F$_\text{i}$ in bromellite (beryllium oxide) (charge state -1, free-carrier scattering neglected, defect concentration 1 × 10²⁰ cm⁻³, directionally averaged) was studied in r2SCAN + T-matrix and Boltzmann transport (remark: this method missed its lab check on dopants that give free carriers; the defect's scattering is probably a little low), where its κ$_{lat}$ at 300 K with defect-induced IFC changes alone (defect mass set to zero) equals 143 W/m-K.